First-principles data

MnFe$_2$Pt$_3$ (space group No. 10) was studied in PBEsol (remark: not the ground state), where its mean Pt-site bond distance (CN = 12) equals 2.685 angstrom.
Ta2Ru2PtCo3 (space group C2/m) was studied in r2SCAN, where its mean Pt-site bond distance (CN = 12) equals 2.667 angstrom.